Computed values

With r2SCAN, we obtain for an O atom (of a hydroxyl; neighbours Zn at 2.00 Å (which has 4 O), Zn at 2.01 Å (4 O), Zn at 2.07 Å (5 O); H at 0.968 Å; 0.97 Å from the defect) at an O vacancy holding two H (charge +2; as one H on metal and a hydroxyl; the missing O was bonded to 3 In and 1 Zn; nearest metals Zn at 1.7 Å, In at 2.0 Å, In at 2.6 Å, In at 3.0 Å and In at 3.6 Å) in amorphous In-Zn mixed oxide with a molar In-to-Zn ratio of 1:3 (remark: such values missed their lab check; a learned potential made the glass) a C_Q (e²qQ/h) of ¹⁷O of -6.38 MHz and a ηQ of 0.07.
Calculations on the band of the Ge-Si stretch of Si bonded to three C and Ge (mixed with the skeletal bend at Si bonded to three C and Ge; one mode per cell) at the reacting site after the step Ge-H* + SiMe3(NMe2) → Ge-SiMe3* + HNMe2 on H-terminated Ge(111) (one H per surface Ge atom) (1.2 nm² supercell) with rev-vdW-DF2 (remark: the product may have lower forms) yield a harmonic frequency ω of 318 cm⁻¹.
With DD-r²SCAN, we obtain for Tc_Ti in rutile TiO₂ (μ_tot(q = -1) = 2 μB, μ_tot(q = -2) = 3 μB) (remark: depends on the cell's size; from an extrapolated curve; such barriers missed their lab check, and real ones can be far lower) a classical electron capture barrier at charge -1 from the configuration coordinate diagram of 0.04 eV and a Marcus barrier for electron capture in charge state -1 of 0.05 eV.
With PBE0-D3(BJ)/SMD//B3LYP-D4, we obtain for Ge–Si bond cleavage in GeH₂(SiH₃)-SiH₃ (a cluster model of SiGe) by HF in aqueous solution (4 additional explicit water molecules, 1 M etchant, direct pathway without adduct formation) (remark: this method missed its lab check) a G_rel of the reactant complex (RC) at 25 °C, with the infinitely separated reactants set to zero of 29.6 kJ mol⁻¹, a G_rel of the TS (Ge–F formation + Ge–Si scission + 4 H transfers, 25 °C, zero at isolated reactants) of 173.2 kJ mol⁻¹ and a Gibbs free energy of the product complex relative to the separated reactants at 25 °C of 46.0 kJ mol⁻¹.